Simulation summary

* tetragonal SnTiHf₂Pb₄O₁₂ (space group I4mm): HSE06 (remark: doubtful: it includes the strain energy of another functional's geometry) formation energy referenced to the P4mm phases of Pb₂HfTiO₆ and Pb₂HfSnO₆ 1.329 meV per atom